DFT results

Crystal; Symmetry; Case; Functional; Remark; γ_surf [J m-2]; expt.
PbSi2Ge3; Imm2; (010) surface, 12.2 Å film; AM05; doubtful: it includes the strain energy of another functional's geometry; 0.97; -
Mn3Pt; P6_3/mmc, No. 194; (10-10)-oriented surface, slab thickness = 8.9 Å; DFT (PBEsol); doubtful; 2.92; -
BeTiB; P-6m2; (11-20) surface, 9.8 Å film; PET-OMAD-S (machine-learned potential); -; 3.44; -
ruthenium; Fm-3m, No. 225; (111)-oriented surface, slab thickness = 13.2 Å; EAM (force field); -; 2.67; -
ZB indium phosphide; -; (110)-oriented surface, slab thickness = 16.9 Å; DFT (PBE); -; 0.58; surface energy = 0.86 J/m² (single crystal, (110) face, indentation bend fracture)
Ga3As2Sb; Imm2; (100) surface, 8.3 Å film; DFT (PBEsol); -; 0.61; -
AlSb; F-43m; (110) surface, 15.4 Å film; DFT (r2SCAN); doubtful: it includes the strain energy of another functional's geometry; 0.65; -
Zn2SeTe; P3m1; (11-20) surface, 6.2 Å film; PBE+D3; doubtful: it includes the strain energy of another functional's geometry; 0.42; -